First-principles data

[HSE06@PBE] ordered Ba₁.₅Sr₀.₅OBr₂ (space group Cm): computed minimum direct band gap = 4.807 eV
[r2SCAN meta-GGA] FePt (space group Pm-3m) (remark: not the ground state): electronic density of states near the Fermi level (within about 0.2 eV) = 1.075 states/eV per atom, average vF = 3.586 10⁵ m/s, spin polarization near the Fermi level = -74.12 %, largest atomic spin magnetic moment = 3.282 Bohr magnetons [experimental value: FePt (CuAuI type, P4/mmm): ordered moment = 2.8 μB (for Fe, 300 K, atomically ordered)]